Computed values

Sr₃CuSb₂O₉ (C2/m) by r2SCAN => density of states effective mass for electrons 1.5 m₀, conduction band effective density of states Nc at 300 K 4.5e+19 cm⁻³, energy of the next same-spin conduction band above the lowest conduction band 0.17 eV, hole mass 2.2 m₀, valence-band density-of-states effective mass 5.0 m₀, valence band effective density of states Nv at 300 K 2.8e+20 cm⁻³
K2C2O4·H2O (C2/c) by r2SCAN => density of states effective mass for electrons 10 m₀, conduction band effective density of states Nc at 300 K 8e+20 cm⁻³, ΔE to next CB 0.08 eV, hole mass 15 m₀, valence-band density-of-states effective mass 11 m₀, valence band effective density of states Nv at 300 K 9.6e+20 cm⁻³
Rb₂CrCl₅·H₂O (Pnma) by r²SCAN+U => density of states effective mass for electrons 5.2 m₀, conduction band effective density of states Nc at 300 K 3e+20 cm⁻³, energy of the next same-spin conduction band above the lowest conduction band 0.00 eV, hole mass 8.8 m₀, valence-band density-of-states effective mass 7.9 m₀, valence band effective density of states Nv at 300 K 5.6e+20 cm⁻³
SrFeO₃ (C222₁) by r²SCAN+U => density of states effective mass for electrons 1.6 m₀, conduction band effective density of states Nc at 300 K 5e+19 cm⁻³, energy of the next same-spin conduction band above the lowest conduction band 1.24 eV, hole mass 2.1 m₀, valence-band density-of-states effective mass 3.1 m₀, valence band effective density of states Nv at 300 K 1.4e+20 cm⁻³
C₆H₁₂ClNO₃ (P2₁) by r²SCAN+rVV10 => density of states effective mass for electrons 3.8 m₀, conduction band effective density of states Nc at 300 K 1.9e+20 cm⁻³, ΔE to next CB 0.05 eV, hole mass 10 m₀, valence-band density-of-states effective mass 6.6 m₀, valence band effective density of states Nv at 300 K 4.2e+20 cm⁻³
GeO₂ (P1) by r2SCAN => density of states effective mass for electrons 0.48 m₀, conduction band effective density of states Nc at 300 K 8.3e+18 cm⁻³, ΔE to next CB 2.74 eV, hole mass 9.1 m₀, valence-band density-of-states effective mass 10 m₀, valence band effective density of states Nv at 300 K 8.5e+20 cm⁻³
PbAl₂S₄ (Cccm) by r2SCAN => density of states effective mass for electrons 1.3 m₀, conduction band effective density of states Nc at 300 K 3.7e+19 cm⁻³, ΔE to next CB 0.25 eV, hole mass 1.1 m₀, valence-band density-of-states effective mass 2.0 m₀, valence band effective density of states Nv at 300 K 7.2e+19 cm⁻³
CsLaCdSe₃ (Cmcm) by r²SCAN+rVV10 => density of states effective mass for electrons 0.31 m₀, conduction band effective density of states Nc at 300 K 4.2e+18 cm⁻³, ΔE to next CB 0.42 eV, hole mass 2.0 m₀, valence-band density-of-states effective mass 2.9 m₀, valence band effective density of states Nv at 300 K 1.3e+20 cm⁻³
CsSbCl₆ (C2/c) by r²SCAN+rVV10 => density of states effective mass for electrons 2.0 m₀, conduction band effective density of states Nc at 300 K 7.3e+19 cm⁻³, ΔE to next CB 0.00 eV, hole mass 6.8 m₀, valence-band density-of-states effective mass 7.2 m₀, valence band effective density of states Nv at 300 K 4.9e+20 cm⁻³
NaTmGeO₄ (Pnma) by r2SCAN => density of states effective mass for electrons 0.43 m₀, conduction band effective density of states Nc at 300 K 7.1e+18 cm⁻³, ΔE to next CB 1.22 eV, hole mass 3.4 m₀, valence-band density-of-states effective mass 6.8 m₀, valence band effective density of states Nv at 300 K 4.5e+20 cm⁻³
K3Pm2TmSe6 (C2/m) by r²SCAN+rVV10 => density of states effective mass for electrons 1.4 m₀, conduction band effective density of states Nc at 300 K 4e+19 cm⁻³, ΔE to next CB 0.35 eV, hole mass 0.72 m₀, valence-band density-of-states effective mass 1.3 m₀, valence band effective density of states Nv at 300 K 3.8e+19 cm⁻³
CaPb2S3 (Immm) by r²SCAN+rVV10 => density of states effective mass for electrons 0.59 m₀, conduction band effective density of states Nc at 300 K 1.1e+19 cm⁻³, ΔE to next CB 0.77 eV, hole mass 0.31 m₀, valence-band density-of-states effective mass 0.49 m₀, valence band effective density of states Nv at 300 K 8.7e+18 cm⁻³
K₃PdRh₃O₈ (R3̄m) by r2SCAN => density of states effective mass for electrons 4.7 m₀, conduction band effective density of states Nc at 300 K 2.6e+20 cm⁻³, ΔE to next CB 0.10 eV, hole mass 11 m₀, valence-band density-of-states effective mass 19 m₀, valence band effective density of states Nv at 300 K 2.1e+21 cm⁻³
CsTlSnBr₆ (P312) by r²SCAN+rVV10 => density of states effective mass for electrons 1.6 m₀, conduction band effective density of states Nc at 300 K 5.3e+19 cm⁻³, ΔE to next CB 2.49 eV, hole mass 5.5 m₀, valence-band density-of-states effective mass 5.6 m₀, valence band effective density of states Nv at 300 K 3.3e+20 cm⁻³
CaMg14TiO16 (P4/mmm) by r²SCAN+U => density of states effective mass for electrons 0.37 m₀, conduction band effective density of states Nc at 300 K 5.5e+18 cm⁻³, energy of the next same-spin conduction band above the lowest conduction band 0.51 eV, hole mass 48 m₀, valence-band density-of-states effective mass 17 m₀, valence band effective density of states Nv at 300 K 1.7e+21 cm⁻³
CaFe₄Si₆ (I4̄2m) by r2SCAN => density of states effective mass for electrons 4.4 m₀, conduction band effective density of states Nc at 300 K 2.3e+20 cm⁻³, energy of the next same-spin conduction band above the lowest conduction band 0.08 eV, hole mass 2.1 m₀, valence-band density-of-states effective mass 3.9 m₀, valence band effective density of states Nv at 300 K 2e+20 cm⁻³